{"formula": "TaZrB4", "sg": "P6/mmm", "case": "1:1 superlattice", "xc": "GAM", "c-axis resistivity scaling figure of merit (ρ0λ) [10⁻¹⁶ Ω m²]": 9.220}
{"formula": "Sr2CuGa", "sg": "R3m", "xc": "r2SCAN meta-GGA", "c-axis resistivity scaling figure of merit (ρ0λ) [10⁻¹⁶ Ω m²]": 29.23}
{"formula": "ZnNiIrTa", "sg": "I-4m2", "xc": "DFT (PBEsol)", "remark": "doubtful: two programs disagree under PBEsol", "c-axis resistivity scaling figure of merit (ρ0λ) [10⁻¹⁶ Ω m²]": 69.17}
{"formula": "Y2ZnGe3", "sg": "P-6m2", "xc": "r2SCAN meta-GGA", "c-axis resistivity scaling figure of merit (ρ0λ) [10⁻¹⁶ Ω m²]": 43.75}
{"formula": "Zn3ScY2", "sg": "P4/mmm", "xc": "r2SCAN meta-GGA", "c-axis resistivity scaling figure of merit (ρ0λ) [10⁻¹⁶ Ω m²]": 15.59}
{"formula": "Y4La", "sg": "I4/m", "xc": "r2SCAN meta-GGA", "c-axis resistivity scaling figure of merit (ρ0λ) [10⁻¹⁶ Ω m²]": 11.91}
{"formula": "Zn2WTi3", "sg": "P4/mmm", "xc": "r2SCAN meta-GGA", "c-axis resistivity scaling figure of merit (ρ0λ) [10⁻¹⁶ Ω m²]": 36.93}
{"formula": "TiCuAl", "sg": "P4/nmm", "xc": "DFT (PBEsol)", "c-axis resistivity scaling figure of merit (ρ0λ) [10⁻¹⁶ Ω m²]": 19.43, "Poisson's ratio (Voigt–Reuss–Hill average)": 0.299, "longitudinal wave speed cL in a polycrystal [km s⁻¹]": 6.246, "speed of sound (shear waves, polycrystal) [km s⁻¹]": 3.341, "elastic-constant Debye temperature TD [K]": 458.5}
{"formula": "La3N2S", "sg": "P-3m1", "xc": "r2SCAN meta-GGA", "c-axis resistivity scaling figure of merit (ρ0λ) [10⁻¹⁶ Ω m²]": 120.4}
{"formula": "IrAl3", "sg": "P-3m1", "xc": "SG4", "c-axis resistivity scaling figure of merit (ρ0λ) [10⁻¹⁶ Ω m²]": 9.728}
{"formula": "AgMgCa4", "sg": "P4/mmm", "xc": "r2SCAN meta-GGA", "c-axis resistivity scaling figure of merit (ρ0λ) [10⁻¹⁶ Ω m²]": 16.38}
{"formula": "HfAlS", "sg": "P4/nmm", "xc": "r2SCAN meta-GGA", "c-axis resistivity scaling figure of merit (ρ0λ) [10⁻¹⁶ Ω m²]": 94.12}